{"compound": "K6ZnBi5", "space_group": "Pmmn", "method": "r2SCAN+rVV10, quasi-harmonic to first order", "(∂P/∂T)_V at room temperature (r2SCAN) [MPa/K]": 1.22, "mode-averaged Grüneisen parameter at room temperature calculated with the r²SCAN functional": 1.19, "direction-averaged linear expansion coefficient α_L(300 K) computed with the r2SCAN functional [ppm/°C]": 26.3}
{"compound": "Al3Si", "space_group": "Pm-3m", "method": "r2SCAN+rVV10, quasi-harmonic to first order", "(∂P/∂T)_V at room temperature (r2SCAN) [MPa/K]": 5.93, "mode-averaged Grüneisen parameter at room temperature calculated with the r²SCAN functional": 2.39, "direction-averaged linear expansion coefficient α_L(300 K) computed with the r2SCAN functional [ppm/°C]": 23.1}